Within ωB97M-V//r2SCAN+rVV10 with a CCSD(T) cluster correction, the etch step (*O)Si(CH3)3 + HI(g) → (*O)SiI(CH3)2 + CH4(g) (HI replacing CH3) on trimethylsilylated α-cristobalite SiO<sub>2</sub>(101) with 2.4 OSiMe3 and 2.4 OH per nm² (1.63 nm² cell) (remark: r2SCAN+rVV10 missed its lab check on barriers) is found to have an E<sub>a</sub> from the adsorbed state of 1.52 eV, a transition state energy with respect to the separated reactants of 1.34 eV, a reverse activation barrier relative to the adsorbed products of 2.56 eV and a max_(i<j) (E<sub>j</sub> − E<sub>i</sub>) along the reaction path, including desorption of 1.52 eV.